* Ru(0001) with a (2×2) overlayer of 0.25 ML O in hcp hollow sites, MoO2Cl2 adsorbed on a full inhibitor layer of (dimethylamino)trimethylsilane (bound by SiMe3(NMe2) → SiC3H9* + C2H6N*; 1.1 per nm²), cell footprint 1.76 nm²: transition-state theory on r²SCAN+rVV10 (remark: not checked against measurements; the inhibitors move aside, over an unknown barrier; with estimated vibrations) k_B T² d ln k_des/dT for molecular desorption at 400 °C 1.63 eV, lg(A/s⁻¹) for desorption of the undissociated molecule, T = 400 °C 17.2, log10 of the rate coefficient for molecular desorption in s⁻¹ at 250 °C 1.5, log10 of the rate coefficient for molecular desorption in s⁻¹ at 400 °C 5.0, log10 of the rate coefficient for molecular desorption in s⁻¹ at 550 °C 7.2
* amorphous HfO2 surface bearing 6.7 OH groups per nm², reaction Si(nPr)Cl3 → Si(nPr)Cl2* + Cl* (Si(nPr)Cl3 = trichloro(propyl)silane), cell footprint 1.19 nm²: ωB97M-V//r²SCAN+rVV10 (remark: r2SCAN+rVV10 missed its lab check on barriers; a lower path may exist; includes a rearrangement of the surface; one patch of a glass that a learned potential made; other bonds change too) E_a from the adsorbed state 0.55 eV
* amorphous SiO2 with 4.1 OH per nm², reaction O-H* + RuO4 → O-RuO3(OH)* at a full inhibitor layer of (dimethylamino)dimethyl(octyl)silane (bound by SiMe2(nOct)(NMe2) + H* → SiC10H23* + C2H7N; 2.8 per nm²), less one molecule per cell,, 1.45 nm² cell, gas at 10 Pa: transition-state theory on r²SCAN+rVV10 (remark: not checked against measurements; an unconfirmed saddle; one patch of a glass that a learned potential made; the product can fall back, so it assumes a further step that takes 1 s; the reference layer relaxed to a lower form; the slab has a lower form; with estimated vibrations) log10(net TOF / s⁻¹) at 150 °C, without competing reactions -22.2, log10(net TOF / s⁻¹) at 250 °C, without competing reactions -20.3, log10(net TOF / s⁻¹) at 350 °C, without competing reactions -19.0
* clean (100) surface of TiN, reaction [C11H19O2]* + Ru(EtCp)2 → EtCp* + [C11H19O2]Ru(EtCp)* (Ru(EtCp)2 = bis(ethylcyclopentadienyl)ruthenium) at a full inhibitor layer of 2,2,6,6-tetramethyl-3,5-heptanedione (enol) (bound by Hthd → C11H19O2* + ½ H2; 1.7 per nm²), less one molecule per cell,, cell footprint 1.78 nm²: r²SCAN+rVV10 (remark: not checked against measurements; from a constrained structure, not a true saddle; its electronic state is in doubt) saddle-point energy relative to the isolated reactants 4.14 eV, E_a from the adsorbed state 5.54 eV
* bare W(110) surface, reaction [C6H5N]H* + Hf(OiPr)4 → [C6H5N]Hf(OiPr)3* + iPrOH (Hf(OiPr)4 = tetraisopropoxohafnium) at a full inhibitor layer of aniline (bound by aniline → C6H6N* + ½ H2; 2.7 per nm²), cell footprint 1.48 nm²: rev-vdW-DF2//r²SCAN+rVV10 (remark: not checked against measurements; an unconfirmed saddle) saddle-point energy relative to the isolated reactants -0.09 eV, E_a from the adsorbed state 1.08 eV
* bare Cu(111) surface, reaction [C6H6N]* + Cu(hfac)2 → hfac* + [C6H6N]Cu(hfac) (Cu(hfac)2 = bis(hexafluoroacetylacetonato)copper) at a full inhibitor layer of aniline (bound by aniline → C6H6N* + ½ H2; 5.4 per nm²), less one molecule per cell,, cell footprint 1.48 nm²: r²SCAN+rVV10 (remark: not checked against measurements; a product has no bond to the surface, and might desorb; a surface atom is drawn up, over an unknown barrier) net reaction energy with reactants and products at infinite separation 2.75 eV
* bare Mo(110) surface, reaction C4H7O* + H2 → C4H8O + H* at a full inhibitor layer of butanoic acid (bound by nPrCOOH → C4H7O* + O* + ½ H2; 3.9 per nm²), cell footprint 1.54 nm², gas pressure set to 10 Pa: transition-state theory on r²SCAN+rVV10 (remark: this method missed its lab check on layers' densities and losses; the loss may only thin the layer; the top comes before the co-reactant splits; with estimated vibrations) log10(net TOF / s⁻¹) at 150 °C, without competing reactions -9.1, log10(net TOF / s⁻¹) at 250 °C, without competing reactions -5.8, log10(net TOF / s⁻¹) at 350 °C, without competing reactions -3.6, log10(net TOF / s⁻¹) at 450 °C, without competing reactions -2.0
* hydroxylated m-ZrO2(-111) with 4.5 nm⁻² bridging OH, after O-H* + MoOCl4 → O-MoOCl3* + HCl, reaction MoOCl3* + H2 → MoHOCl2* + HCl, cell footprint 1.33 nm²: r²SCAN+rVV10 Bader atomic charge of the Mo atom taking part in the reaction, at the transition state 2.48 e, Bader atomic charge of the Cl atom taking part in the reaction, at the transition state -0.40 e
* Mo native oxide, modeled as a-MoO3 with 4.1 OH/nm², reaction [C2H5O]* + Ru(tmm)(CO)3 → [C2H5O]Ru(tmm)(CO)2* + CO (Ru(tmm)(CO)3 = tricarbonyl(trimethylenemethane)ruthenium) at a full inhibitor layer of ethanol (bound by EtOH + OH* → C2H5O* + H2O; 3.4 per nm²), cell footprint 1.46 nm²: rev-vdW-DF2//r²SCAN+rVV10 (remark: not checked against measurements; one patch of a glass that a learned potential made) net reaction energy with reactants and products at infinite separation 1.38 eV
* disordered RuO2 adlayer on Ru(0001) with surface OH coverage of 3.8 per nm² (model of native RuOx on Ru), full inhibitor layer of butylphosphonic acid (bound by BuPO3H2 + OH* → PC4H10O3* + H2O), lateral cell area 1.57 nm², 3.8 molecules per square nanometre: optB88-vdW//r²SCAN+rVV10 (remark: r2SCAN+rVV10 missed its lab check on layers' densities and losses; its electronic state is in doubt; one patch of a glass that a learned potential made; sensitive to the site) layer-averaged reaction energy per molecule -1.23 eV
* β-Si3N4(0001) with 6.0 OH and 6.0 NH per nm², carrying the product of O-H* + MoCp2H2 → O-MoH(C5H5)2* + H2, reaction MoH(C5H5)2* + H2 → MoH2(C5H5)2* + H* (with that H on an atom that held the fragment, and then MoC10H12 leaves to the gas), cell footprint 1.50 nm², gas pressure set to 10 Pa: transition-state theory on rev-vdW-DF2//r²SCAN+rVV10 (remark: not checked against measurements; an upper limit; the slab has a lower form) log10(net TOF / s⁻¹) at 150 °C, without competing reactions -12.5, log10(net TOF / s⁻¹) at 250 °C, without competing reactions -9.5, log10(net TOF / s⁻¹) at 350 °C, without competing reactions -7.5, log10(net TOF / s⁻¹) at 450 °C, without competing reactions -6.0
* amorphous Al2O3 with 7.2 OH per nm², carrying the product of O-H* + Ru(acac)2(CO)2 → O-Ru(acac)(CO)2* + Hacac, H2 adsorbed, 2.22 nm² cell: transition-state theory on optB88-vdW//r²SCAN+rVV10 (remark: not checked against measurements; one patch of a glass that a learned potential made; the slab has a lower form) k_B T² d ln k_des/dT for molecular desorption at 250 °C 0.50 eV, log10 of the rate coefficient for molecular desorption in s⁻¹ at 150 °C 9.5, log10 of the rate coefficient for molecular desorption in s⁻¹ at 250 °C 10.6, log10 of the rate coefficient for molecular desorption in s⁻¹ at 350 °C 11.4, log10 of the rate coefficient for molecular desorption in s⁻¹ at 450 °C 11.9
* wurtzite-type CoO(0001) surface with a bridging OH coverage of 5.7 nm⁻² (model of the native oxide of Co), reaction RuCpEt(CO)2 → Ru(C5H5)Et(CO)* + CO (RuCpEt(CO)2 = dicarbonyl(cyclopentadienyl)(ethyl)ruthenium), cell footprint 1.40 nm²: r²SCAN+rVV10 (remark: not checked against measurements; other bonds change too) net reaction energy with reactants and products at infinite separation 0.81 eV, desorption energy of the gaseous by-product 0.45 eV
* amorphous InGaZnO4 surface bearing 6.9 OH groups per nm², reaction O-H* + Ru(PhEt)(Et-chd) → O-Ru(PhEt)(Et-chd·H)* (Ru(PhEt)(Et-chd) = (1-ethyl-1,4-cyclohexadiene)(ethylbenzene)ruthenium), cell footprint 1.16 nm²: r²SCAN+rVV10 (remark: this method missed its lab check on barriers; a lower path may exist; crowded by its periodic images; one patch of a glass that a learned potential made; the slab has a lower form) E_a from the adsorbed state 1.11 eV, saddle-point energy relative to the isolated reactants -0.15 eV
* a-WO3 with 4.1 OH/nm² (W native oxide model), reaction C4H10O3P* + H2O → BuPO3H2 + OH* at a full inhibitor layer of butylphosphonic acid (bound by BuPO3H2 + OH* → PC4H10O3* + H2O; 1.4 per nm²), cell footprint 1.46 nm², gas pressure set to 10 Pa: transition-state theory on ωB97M-V//r²SCAN+rVV10 (remark: r2SCAN+rVV10 missed its lab check on layers' densities and losses; an approximate top, which may be no true saddle; an unconfirmed saddle; one patch of a glass that a learned potential made; with estimated vibrations) Arrhenius parameter E_a for the rate constant from the adsorbed state at 250 °C 2.09 eV, common logarithm of the forward reaction rate coefficient (per second, from the adsorbed state) at 250 °C -4.9, log10 of the rate constant of the reverse reaction in s⁻¹ at 250 °C -0.7, log10 γ (γ = reaction probability per collision) at 250 °C -16.8